Computed values

formula  symmetry  experiment  functional  bulk modulus B [GPa]
HfTiCN  R3m  -  DFT (r2SCAN)  264
Ag  R-3m  Ag (Fm-3m): bulk modulus = 104 GPa (300 K)  r2SCAN+rVV10  113
PbZn$_{8}$Sn$_{3}$O$_{16}$  P2  -  r2SCAN+rVV10  164
Ba$_{3}$TiS$_{5}$  I4/mcm  -  DFT (r2SCAN)  42
Li$_{3}$FeO$_{4}$  P2/c  -  r2SCAN+U  103
LiSrAlN$_{2}$  P2$_{1}$/c  -  DFT (r2SCAN)  89
Sr$_{2}$Ga  Pnma  -  DFT (r2SCAN)  23
Y$_{5}$Rh$_{2}$Te$_{2}$  Cmce  -  r2SCAN+rVV10  70
WC-type ZrSe  -  -  DFT (r2SCAN)  126
LiGdHg$_{7}$Cd$_{7}$Te$_{8}$Se$_{8}$  P1  -  r2SCAN+rVV10  40
Na$_{2}$Mn$_{13}$Ge$_{3}$  I4/mmm  -  DFT (r2SCAN)  56
Zr$_{2}$Al$_{2}$SiTe  Cmcm  -  r2SCAN+rVV10  98
CaScHf$_{2}$ON$_{3}$  P4/nmm  -  DFT-PBEsol  203
Ba4Ni3Cr(P2O7)4  P1  -  r2SCAN+U  55
L21 Co$_{2}$MnAl  -  -  DFT (r2SCAN)  198
Ag$_{2}$CdGeSe$_{4}$  Pmn2$_{1}$  -  r2SCAN+rVV10  52
AsSeF  P2$_{1}$/c  -  r2SCAN+rVV10  18
CaMgSi (calcium magnesium silicide)  P4/nmm  -  DFT (r2SCAN)  52
Zn$_{4}$Sb$_{2}$Te$_{3}$  P-4m2  -  r2SCAN+rVV10  48
LaPt$_{5}$  P6/mmm  -  DFT (r2SCAN)  195
ZnAl$_{2}$  P-3m1  -  DFT (r2SCAN)  91
Li$_{2}$Sm$_{2}$Ge$_{3}$  Cmcm  -  DFT (r2SCAN)  69
Mo$_{3}$Ni$_{20}$B$_{6}$  C2/m  -  DFT (r2SCAN)  245
NaAgMoO$_{4}$  Imma  -  DFT (r2SCAN)  68